{"compound": "orthorhombic titanium disilicide", "space_group": "Cmcm", "system": "migration of a lattice Ti atom into a neighboring V_Ti site, hop length 3.53 Å, hop vector (1, 0, 0) in units of the lattice vectors a, b, c", "method": "r²SCAN + a wind-force scattering model", "remark": "this method missed its lab check; its sign is often wrong in transition metals", "K (= Z*w·ρ, j ∥ jump direction, negative along the electron flow) [μΩ·cm]": -400}
{"compound": "hexagonal elemental ruthenium", "space_group": "P6₃/mmc", "system": "vacancy-mediated jump of one Si solute atom into an adjacent vacant Ru site, hop length 2.64 Å, hop vector (0.33, 0.67, 0.5) in units of the lattice vectors a, b, c", "method": "PBEsol + a wind-force scattering model", "remark": "the same calculation in r2SCAN missed its lab check; its sign is often wrong in transition metals", "K (= Z*w·ρ, j ∥ jump direction, negative along the electron flow) [μΩ·cm]": 93}
{"compound": "cubic wolfram", "space_group": "Im3̄m", "system": "vacancy-mediated jump of one Mo solute atom into an adjacent vacant W site, hop length 2.74 Å, hop vector (0.5, 0.5, 0.5) in units of the lattice vectors a, b, c", "method": "PBEsol + a wind-force scattering model", "remark": "the same calculation in r2SCAN missed its lab check; the calculated sign isn't robust; its sign is often wrong in transition metals", "K (= Z*w·ρ, j ∥ jump direction, negative along the electron flow) [μΩ·cm]": 23}
{"compound": "cubic aluminium", "space_group": "Fm3̄m", "system": "vacancy-mediated jump of one Mg solute atom into an adjacent vacant Al site, hop length 2.83 Å, hop vector (0, 0.5, 0.5) in units of the lattice vectors a, b, c", "method": "LAK + a wind-force scattering model", "remark": "the same calculation in r2SCAN missed its lab check; the calculated sign isn't robust", "K (= Z*w·ρ, j ∥ jump direction, negative along the electron flow) [μΩ·cm]": 3}
{"compound": "cubic elemental tantalum", "space_group": "Im3̄m", "system": "vacancy-mediated jump of one Cu solute atom into an adjacent vacant Ta site, hop length 2.86 Å, hop vector (0.5, 0.5, 0.5) in units of the lattice vectors a, b, c", "method": "LAK + a wind-force scattering model", "remark": "the same calculation in r2SCAN missed its lab check; its sign is often wrong in transition metals", "K (= Z*w·ρ, j ∥ jump direction, negative along the electron flow) [μΩ·cm]": 41}
{"compound": "orthorhombic Al₂Ti", "space_group": "Cmmm", "system": "migration of a lattice Al atom into a neighboring V_Al site, initial site Al 2d, final site Al 4j, 2.86 Å apart, fractional Δr = (0.5, -0.17, 0), lattice parameter a smaller than b", "method": "RPBE + a wind-force scattering model", "remark": "the same calculation in r2SCAN missed its lab check; the scattering model may not suit this case; its sign is often wrong in transition metals", "K (= Z*w·ρ, j ∥ jump direction, negative along the electron flow) [μΩ·cm]": -62}
{"compound": "cubic columbium", "space_group": "Im3̄m", "system": "vacancy-mediated jump of one Mg solute atom into an adjacent vacant Nb site, hop length 2.86 Å, hop vector (0.5, 0.5, 0.5) in units of the lattice vectors a, b, c", "method": "r²SCAN + a wind-force scattering model", "remark": "this method missed its lab check; its sign is often wrong in transition metals", "K (= Z*w·ρ, j ∥ jump direction, negative along the electron flow) [μΩ·cm]": 51}
{"compound": "trigonal Pt₂Al₃", "space_group": "P3̄m1", "system": "migration of a lattice Pt atom into a neighboring V_Pt site, hop length 4.23 Å, hop vector (0.33, 0.67, 0.67) in units of the lattice vectors a, b, c", "method": "LAK + a wind-force scattering model", "remark": "the same calculation in r2SCAN missed its lab check; its sign is often wrong in transition metals; the jump passes through an intermediate minimum", "K (= Z*w·ρ, j ∥ jump direction, negative along the electron flow) [μΩ·cm]": -341}
{"compound": "Pd2Al3", "space_group": "P-3m1", "system": "jump of one host Al atom into a neighboring Al vacancy, 3.05 Å jump with fractional vector 0.33, 0.67, -0.35, from the 1a Al site to the 2d Al site", "method": "r²SCAN + a wind-force scattering model", "remark": "this method missed its lab check; its sign is often wrong in transition metals", "K (= Z*w·ρ, j ∥ jump direction, negative along the electron flow) [μΩ·cm]": -91, "wind-force parameter K = Z*w ρ for c-axis current (negative when the electron wind pushes the atom along the electron flow) [μΩ·cm]": -79, "K (Z_wind × ρ, electron wind), j ⊥ c, negative in the direction of electron flow [μΩ·cm]": -98}
{"compound": "cubic gold", "space_group": "Fm3̄m", "system": "vacancy-mediated jump of one Ga solute atom into an adjacent vacant Au site, hop length 2.92 Å, hop vector (0, 0.5, 0.5) in units of the lattice vectors a, b, c", "method": "r²SCAN + a wind-force scattering model", "remark": "this method missed its lab check", "K (= Z*w·ρ, j ∥ jump direction, negative along the electron flow) [μΩ·cm]": -211}
{"compound": "trigonal Cu₂Al₃", "space_group": "P3̄m1", "system": "migration of a lattice Cu atom into a neighboring V_Cu site, hop length 4.14 Å, hop vector (0.33, 0.67, -0.68) in units of the lattice vectors a, b, c", "method": "PBEsol + a wind-force scattering model", "remark": "the same calculation in r2SCAN missed its lab check; the jump passes through an intermediate minimum", "K (= Z*w·ρ, j ∥ jump direction, negative along the electron flow) [μΩ·cm]": -86}
{"compound": "cubic molybdenum", "space_group": "Im3̄m", "system": "vacancy-mediated jump of one Ge solute atom into an adjacent vacant Mo site, hop length 2.73 Å, hop vector (0.5, 0.5, 0.5) in units of the lattice vectors a, b, c", "method": "RPBE + a wind-force scattering model", "remark": "the same calculation in r2SCAN missed its lab check; its sign is often wrong in transition metals", "K (= Z*w·ρ, j ∥ jump direction, negative along the electron flow) [μΩ·cm]": 63}
{"compound": "trigonal Ni₂Al₃", "space_group": "P3̄m1", "system": "migration of a lattice Ni atom into a neighboring V_Ni site, hop length 2.72 Å, hop vector (0.33, 0.67, -0.29) in units of the lattice vectors a, b, c", "method": "PBEsol + a wind-force scattering model", "remark": "the same calculation in r2SCAN missed its lab check; its sign is often wrong in transition metals", "K (= Z*w·ρ, j ∥ jump direction, negative along the electron flow) [μΩ·cm]": -344}
{"compound": "cubic cobalt disilicide", "space_group": "Fm3̄m", "system": "migration of a lattice Si atom into a neighboring V_Si site, hop length 2.66 Å, hop vector (0, 0, 0.5) in units of the lattice vectors a, b, c", "method": "RPBE + a wind-force scattering model", "remark": "the same calculation in r2SCAN missed its lab check; may depend on the cell's size; its sign is often wrong in transition metals", "K (= Z*w·ρ, j ∥ jump direction, negative along the electron flow) [μΩ·cm]": 308}
{"compound": "hexagonal tantalum disilicide", "space_group": "P6₂22", "system": "migration of a lattice Si atom into a neighboring V_Si site, hop length 2.83 Å, hop vector (0.32, -0.37, 0) in units of the lattice vectors a, b, c", "method": "r²SCAN + a wind-force scattering model", "remark": "this method missed its lab check; the calculated sign isn't robust; its sign is often wrong in transition metals", "K (= Z*w·ρ, j ∥ jump direction, negative along the electron flow) [μΩ·cm]": -19}
{"compound": "cubic trinickel silicide", "space_group": "Pm3̄m", "system": "migration of a lattice Si atom into a neighboring V_Si site, hop length 3.46 Å, hop vector (1, 0, 0) in units of the lattice vectors a, b, c", "method": "RPBE + a wind-force scattering model", "remark": "the same calculation in r2SCAN missed its lab check; may be far off, as the crystal has few carriers; not relaxed in its magnetic state; the calculated sign isn't robust; its sign is often wrong in transition metals", "K (= Z*w·ρ, j ∥ jump direction, negative along the electron flow) [μΩ·cm]": 54}
{"compound": "cubic metallic silver", "space_group": "Fm3̄m", "system": "vacancy-mediated jump of one Al solute atom into an adjacent vacant Ag site, hop length 2.9 Å, hop vector (0, 0.5, 0.5) in units of the lattice vectors a, b, c", "method": "PBEsol + a wind-force scattering model", "remark": "the same calculation in r2SCAN missed its lab check", "K (= Z*w·ρ, j ∥ jump direction, negative along the electron flow) [μΩ·cm]": -224}
{"compound": "orthorhombic palladium monosilicide", "space_group": "Pnma", "system": "migration of a lattice Si atom into a neighboring V_Si site, hop length 3.45 Å, hop vector (0, -1, 0) in units of the lattice vectors a, b, c", "method": "r²SCAN + a wind-force scattering model", "remark": "this method missed its lab check; its sign is often wrong in transition metals; the jump passes through an intermediate minimum", "K (= Z*w·ρ, j ∥ jump direction, negative along the electron flow) [μΩ·cm]": -168}
{"compound": "Mo5Si3", "space_group": "I4/mcm", "system": "jump of one host Si atom into a neighboring Si vacancy, 3.79 Å jump with fractional vector -0.17, -0.33, 0.25, from the 8h Si site to the 4a Si site", "method": "RPBE + a wind-force scattering model", "remark": "the same calculation in r2SCAN missed its lab check; its sign is often wrong in transition metals", "K (= Z*w·ρ, j ∥ jump direction, negative along the electron flow) [μΩ·cm]": 118}
{"compound": "tetragonal dizirconium silicide", "space_group": "I4/mcm", "system": "migration of a lattice Zr atom into a neighboring V_Zr site, hop length 3.38 Å, hop vector (-0.32, 0, -0.5) in units of the lattice vectors a, b, c", "method": "PBEsol + a wind-force scattering model", "remark": "the same calculation in r2SCAN missed its lab check; not relaxed in its magnetic state; the calculated sign isn't robust; its sign is often wrong in transition metals", "K (= Z*w·ρ, j ∥ jump direction, negative along the electron flow) [μΩ·cm]": 128}
{"compound": "orthorhombic ZrAl", "space_group": "Cmcm", "system": "migration of a lattice Al atom into a neighboring V_Al site, hop length 3.37 Å, hop vector (1, 0, 0) in units of the lattice vectors a, b, c", "method": "r²SCAN + a wind-force scattering model", "remark": "this method missed its lab check; not relaxed in its magnetic state; the calculated sign isn't robust; its sign is often wrong in transition metals", "K (= Z*w·ρ, j ∥ jump direction, negative along the electron flow) [μΩ·cm]": 71}
{"compound": "cubic iridium", "space_group": "Fm3̄m", "system": "vacancy-mediated jump of one Zn solute atom into an adjacent vacant Ir site, hop length 2.72 Å, hop vector (0, 0.5, 0.5) in units of the lattice vectors a, b, c", "method": "RPBE + a wind-force scattering model", "remark": "the same calculation in r2SCAN missed its lab check; its sign is often wrong in transition metals", "K (= Z*w·ρ, j ∥ jump direction, negative along the electron flow) [μΩ·cm]": 30}
{"compound": "cubic ruthenium monoaluminide", "space_group": "Pm3̄m", "system": "migration of a lattice Ru atom into a neighboring V_Ru site, hop length 2.98 Å, hop vector (1, 0, 0) in units of the lattice vectors a, b, c", "method": "PBEsol + a wind-force scattering model", "remark": "the same calculation in r2SCAN missed its lab check; its sign is often wrong in transition metals", "K (= Z*w·ρ, j ∥ jump direction, negative along the electron flow) [μΩ·cm]": -139}